DFT results

r2SCAN + T-matrix and Boltzmann transport predicts that C-site Pt in beta-CSi (q = +1, S = 1/2, n_def = 1 × 10²⁰ cm⁻³, no scattering by free electrons or holes) (remark: this method missed its lab check on dopants that give free carriers; leaves out scattering by the defect's spin or reorientation) has a lattice thermal conductivity at 300 K (with only the defect's mass change) of 165 W/(m K).